Simulation summary

Q: What does vdW-DF3-opt2 give for Ag substituting for Cu in Cu2InAlTe4 (I-42m) (25% Ag)?
A: The computed E_gap (HOMO-LUMO) is 0.123 eV.

Task: estimate the r2SCAN+D3(BJ) result for a neutral sulfur vacancy defect (site 2 of 3) in Hf4S3Se4Te (Pm) (24-atom cell, from the pure elements).
Answer: E_form 4.71 eV

Q: What does DFT-PBEsol give for BaO6Cl2(010) (Fdd2) (6.7 Å film)?
A: The computed minimum direct energy gap is 5.268 eV.

Task: estimate the DFT (LDA) result for Zn2CdRb2S4 (C2/m) (remark: doubtful: it includes the strain energy of another functional's geometry).
Answer: enthalpy of formation -1.01 eV per atom

Task: estimate the SOGGA result for a neutral aluminum-on-copper antisite defect (next to 4 Al and 8 Pt) in AlCu2Pt4Ru (P4/mmm) (32-atom cell).
Answer: N(E) within ~0.4 eV of E_F 0.951 states/eV per atom

Q: What does PBEsol+DMFT give for AgAu6V (P4/mmm)?
A: The largest local d moment surviving at long times in the paramagnet is 3.254 Bohr magnetons and the instantaneous d-shell moment (maximum over sites) is 3.426 Bohr magnetons.

Task: estimate the SevenNet-0 (machine-learned potential) result for FeTlBr3(001) (Pnma) (15.1 Å film).
Answer: surface energy γ 0.06 J/m2

Task: estimate the hybrid DFT (HSE06) result for CdZnZr4Mg4 (Cmmm).
Answer: mean atomic volume 21.3 Å3/atom

Q: What does DFT (r2SCAN) give for a neutral iridium-on-aluminum antisite defect in SnAl3IrY3Ge (P3) (27-atom cell)?
A: The mean radial shift ⟨Δr⟩ of the defect's first neighbours (negative if inward) is -0.024 Å and the maximum host-atom displacement is 0.276 Å.

Task: estimate the DFT (r2SCAN) result for TaNb2VC4 (P4/mmm) (remark: doubtful: the cells may differ in a second way, such as a distortion that only some of them made, so their differences needn't come from the stated change).
Answer: N(E) within ~0.4 eV of E_F 0.450 states/eV per atom

Q: What does hybrid DFT (HSE06) give for substitutional iodine on the selenium site (site 1 of 4) in Sn3ZrSe8 (P-1) (1 in 16) (remark: doubtful: it includes the strain energy of another functional's geometry)?
A: The substitutional energy is -0.20 eV.

Q: What does DFT (LDA) give for rock-salt gallium telluride(001) (11.6 Å film)?
A: The computed energy band gap is 0.00 eV.
Measurements on bulk GaTe (layered, C2/m) find a band gap of 1.8 eV (0 K).